Simulation summary

We ran EV93 on RbNaAuAs (Ama2) and found that its ε∞ (isotropic average) is 7.666 and its direction-averaged n(0) is 2.769. We ran PBEsol on Cs2NbOCl5 (I4mm) and found that its ε∞ (isotropic average) is 3.066, its direction-averaged n(0) is 1.751 and its ne − no is -0.078. When Na2LiWO3F3 (R3) is calculated with AK13, the ε∞ (isotropic average) is 2.289, the direction-averaged n(0) is 1.513 and the ne − no is -0.100. We ran PBEsol+D3(BJ) on Sr2IrH5 (I4mm) (remark: doubtful) and found that its ε∞ (isotropic average) is 8.149 and its direction-averaged n(0) is 2.855. When YAgS2 (yttrium silver sulfide) (P-3m1) is calculated with PBEsol (remark: doubtful), the ε∞ (isotropic average) is 9.784 and the direction-averaged n(0) is 3.128. We ran r2SCAN on Li2ZnIn2Se4S (Cm) and found that its ε∞ (isotropic average) is 5.529 and its direction-averaged n(0) is 2.351. We ran r2SCAN on SrMoS4 (strontium molybdenum sulfide) (I41/a) (remark: doubtful) and found that its ε∞ (isotropic average) is 6.185 and its direction-averaged n(0) is 2.487. We ran r2SCAN on LuSc3S4F4 (I4mm) (+1.5% biaxial strain in the (110) plane) (remark: doubtful) and found that its ε∞ (isotropic average) is 6.963 and its direction-averaged n(0) is 2.639.